Simulation summary

r²SCAN+rVV10 run on chalcopyrite ZnSnP2 (I-42d), (116) surface finished: surface energy = 1.1 J/m^2
r²SCAN+rVV10 run on double perovskite AgCs2AsCl6 (221) (Fm-3m) finished: surface energy = 0.3 J/m^2
r²SCAN run on monoclinic MoLaO4 (010) (P21/c) finished: surface energy = 0.7 J/m^2
r²SCAN run on orthorhombic AgSrGe2 (131) (Cmcm) finished: surface energy = 0.6 J/m^2
r²SCAN run on hexagonal Ti3ZnN2 (10-12) (P63/mmc) finished: surface energy = 2.0 J/m^2
r²SCAN run on La2Mn2Si2N (C2/m), (001) surface finished: surface energy = 0.9 J/m^2
DFT-LDA run on orthorhombic Sn2CuBa (131) (Cmcm) finished: surface energy = 0.7 J/m^2
r²SCAN run on A15 V3Si (Pm-3n), (210) surface finished: surface energy = 2.5 J/m^2